First-principles data

We ran r2SCAN+U on CrSn(PO4)2 (space group P21/m) and found that its phonon cutoff frequency is 1272 cm-1, its frequency of the uppermost LO branch as q → 0 is 1269 cm-1, its phonon band center is 486 cm-1, its Debye temperature θD from the average phonon frequency is 932 K, its largest phonon DOS gap is 180 cm-1 and its zero-point vibrational energy is 90.4 meV per atom.
We ran r2SCAN+rVV10 on trigonal Al₂Mg₂Te₂S₃ (space group P-3m1) and found that its average Mg vibrational frequency ωav is 198 cm-1, its average Al vibrational frequency ωav is 310 cm-1, its average Te vibrational frequency ωav is 112 cm-1 and its average S vibrational frequency ωav is 221 cm-1.
We ran r2SCAN+SOC on positive charge carriers (holes) in trigonal Tb₂O₂S (space group P-3m1) and found that its largest ratio of power factor to scattering time at 300 K is 11 ×10¹⁰ W/(m K² s), its largest ratio of power factor to scattering time at 600 K is 27 ×10¹⁰ W/(m K² s) and its largest ratio of power factor to scattering time at 900 K is 42 ×10¹⁰ W/(m K² s).
We ran r2SCAN meta-GGA on orthorhombic SnCrAuSe₃ (space group Cmcm) (at a temperature of 300 K) and found that its κ-weighted median phonon group velocity for transport along the least conductive direction is 1.2 km/s and its median lifetime of phonons carrying heat along the worst-conducting direction is 47 ps.